Relaxed structures from a DFT study of a free-standing (001) film of 8 cation layers cut from polar orthorhombic (Pca21) HfO2; polar axis c, with 2 H2O taken up on each face per 26 Å² cell, faces named by its polarization as cut

They can include metastable forms, forms that only their symmetry keeps from distorting, and reference structures, such as a clean host or a free molecule. Many lattices were held, and may come from another functional. Learned potentials proposed many of the starting structures, and made any amorphous part.

A film (8 H, 16 Hf and 36 O atoms), relaxed in r2SCAN+rVV10:
60
Lattice="5.0147 0 0 0 5.2247 0 0 0 36.3" pbc="T T F"
H 2.452 1.256 6.99
H 4.904 1.267 7.261
H 1.335 2.968 7.725
O 2.892 0.982 7.798
H 3.926 4.88 7.845
O 2.064 3.584 7.935
O 0.325 1.606 8.05
O 4.622 4.25 8.135
Hf 3.651 2.606 9.086
Hf 1.301 5.177 9.118
O 2.275 1.458 10.232
O 2.755 4.087 10.282
O 4.751 1.996 10.656
O 0.294 4.611 10.735
Hf 3.639 0.372 11.625
Hf 1.38 2.975 11.628
O 2.693 1.901 12.75
O 2.344 4.511 12.768
O 4.84 0.633 13.244
O 0.19 3.239 13.246
Hf 3.909 2.161 14.383
Hf 1.117 4.773 14.38
O 2.559 0.755 15.377
O 2.464 3.365 15.38
O 0.03 0.96 15.744
O 4.992 3.572 15.743
Hf 1.359 2.192 16.769
Hf 3.664 4.805 16.768
O 2.308 0.769 17.935
O 2.716 3.382 17.936
O 4.766 0.172 18.349
O 0.258 2.785 18.35
Hf 3.652 1.814 19.3
Hf 1.373 4.426 19.299
O 2.702 0.254 20.422
O 2.322 2.866 20.421
O 4.85 1.519 20.912
O 0.175 4.131 20.912
Hf 3.928 0 22.052
Hf 1.098 2.612 22.052
O 2.51 1.386 23.02
O 2.516 3.999 23.019
O 0.01 1.197 23.435
O 0.001 3.81 23.436
Hf 3.603 2.583 24.403
Hf 1.424 5.195 24.403
O 2.689 1.063 25.54
O 2.338 3.676 25.54
O 4.844 2.316 26.033
O 0.184 4.929 26.033
Hf 3.896 0.768 27.162
Hf 1.131 3.38 27.162
O 2.819 2.448 28.041
O 2.209 5.061 28.042
H 1.591 0.549 28.31
H 3.437 3.161 28.31
O 0.351 1.695 28.455
O 4.677 4.308 28.455
H 0.069 2.025 29.31
H 4.96 4.637 29.31
